r²SCAN+rVV10 gives MoCl5 adsorbed on a full inhibitor layer of (dimethylamino)trimethylsilane (bound by SiMe3(NMe2) + H* → SiC3H9* + C2H7N; 2.8 per nm²) on amorphous SiO2 with 4.1 OH per 100 Å² of surface (1.45 nm² surface unit cell) (remark: not checked against measurements; one patch of a glass that a learned potential made; the slab has a lower form) an adsorption energy of the intact molecule, negative when bound of -0.56 eV.